Calculated properties

Task: estimate the GGA-PBEsol result for BaCdCu (P-6m2).
Answer: bulk modulus B 36 GPa

Task: estimate the MACE-MPA-0 (machine-learned potential) result for BNbO4 (F-43m).
Answer: bulk modulus B 122 GPa

Q: What does GGA-PBEsol give for CdCu4 (I4/m)?
A: The bulk modulus B is 139 GPa.

Task: estimate the GGA-PBEsol result for YPt6Sb (P4/mmm).
Answer: bulk modulus B 207 GPa

Task: estimate the PET-MAD-S 1.6 (machine-learned potential) result for AlBTi2Zr (P4/mmm).
Answer: bulk modulus B 123 GPa

Task: estimate the GGA-PBEsol result for Ta5Ni2 (I4/mmm).
Answer: bulk modulus B 216 GPa

Task: estimate the GGA-PBEsol result for SrLuAuSTe2 (Cmcm).
Answer: bulk modulus B 53 GPa

Task: estimate the GGA-PBEsol result for HgMg3S2SeTe (Cm).
Answer: bulk modulus B 48 GPa

Q: What does HSE give for Ca2O3Sc (Immm)?
A: The bulk modulus B is 136 GPa.

Task: estimate the MACE-MPA-0+D3(BJ) (machine-learned potential) result for ClOSr (C2/m).
Answer: bulk modulus B 47 GPa

Task: estimate the PET-OMat-S (machine-learned potential) result for N4NbVZr2 (Pmm2).
Answer: bulk modulus B 246 GPa

Q: What does GGA-PBEsol give for BiOPSr4 (I4mm)?
A: The bulk modulus B is 44 GPa.

Q: What does PET-OMAD-S (machine-learned potential) give for AgAl3 (Cmcm)?
A: The bulk modulus B is 89 GPa.

Task: estimate the HSE result for Al2Ti5 (C2/m).
Answer: bulk modulus B 123 GPa

Q: What does SevenNet-0 (machine-learned potential) give for C2HfTa (R3m)?
A: The bulk modulus B is 269 GPa.

Q: What does MACE-MPA-0 (machine-learned potential) give for BaCaLi2Sb2 (P-3m1)?
A: The bulk modulus B is 36 GPa.

Task: estimate the GGA-PBEsol result for NNbO2Sr (P4mm).
Answer: bulk modulus B 112 GPa

Q: What does GGA-PBEsol give for AlCuGaHf (Pmmm)?
A: The bulk modulus B is 128 GPa.

Task: estimate the GGA-PBEsol result for BiCrO4 (C2/c) (remark: doubtful: it relaxed to a cell whose proportions differ from the given one's by over 8%).
Answer: bulk modulus B 132 GPa

Q: What does SOGGA give for AlKS2 (R-3m)?
A: The bulk modulus B is 60 GPa.

Task: estimate the PET-OMat-S (machine-learned potential) result for Ir6Zn3ZrAl2 (Immm).
Answer: bulk modulus B 208 GPa

Task: estimate the HSE result for GaMg5Sn (P4/mmm).
Answer: bulk modulus B 45 GPa

Task: estimate the PET-OMAD-S (machine-learned potential) result for PdPt4 (R-3m).
Answer: bulk modulus B 254 GPa

Task: estimate the GGA-PBEsol result for AgLaSSe2Sr (Cmcm).
Answer: bulk modulus B 51 GPa